Simulation summary

Mg at the Σ5 (210)[001] symmetric tilt grain boundary in fcc Rh (one solute atom per 0.81 nm²) was studied in RPBE (remark: the same calculation in r2SCAN missed its lab check), where its ΔE<sub>seg</sub> for the most stable segregation site, bulk Rh substitutional reference (negative = attractive) equals -0.47 eV.